Compound; Symmetry; System; Method; Theoretical band gap [eV]; lab value
La3Al3TlSn2; Cm; -; optB88-vdW; 0.00; -
WGe2 (tungsten digermanide); -; thin film exposing the (101) face, thickness ≈ 12 Å, Al substituted for the outermost Ge; HSE06; 0.00; -
(0001)-oriented AlPdMg2 surface; P6_3/mmc; 12.9 Å thick film; r2SCAN+SOC; 0.00; -
Ga2AlIn3P6; Cm; -; DD-r2SCANH; 2.20; -
(11-20)-oriented PdTi2N surface; R-3m; 4.4 Å thick film; HSE06; 0.00; -
(100)-oriented Zn6Ag3Au2 surface; C2/m; 18.7 Å thick film; HSE06; 0.00; -
As2Se3 (diarsenic triselenide); Pnma; -; DD-RSH-CAM; 1.16; As2Se3 (amorphous): optical gap = 1.75 eV (approximate)
Al4AgNi3; P4/mmm; -; r2SCAN+rVV10; 0.00; -